Calculated properties

We ran G₀W₀@HSE06 on CsCdAs [P63/mmc] (start: HSE06) and found that its smallest direct quasiparticle gap from G0W0 on top of HSE06 is 0.68 eV and its minimum direct gap minus fundamental gap (G0W0 on HSE06) is 0.00 eV.
We ran G₀W₀@HSE06 on orthorhombic CsRb$_2$KS$_4$ [Pmm2] and found that its smallest direct quasiparticle gap from G0W0 on top of HSE06 is 4.36 eV and its minimum direct gap minus fundamental gap (G0W0 on HSE06) is 0.16 eV.
We ran G₀W₀@HSE06 on triclinic Na$_3$NCl$_6$ [P$\bar{1}$] (start: HSE06) and found that its smallest direct quasiparticle gap from G0W0 on top of HSE06 is 6.55 eV and its minimum direct gap minus fundamental gap (G0W0 on HSE06) is 0.02 eV.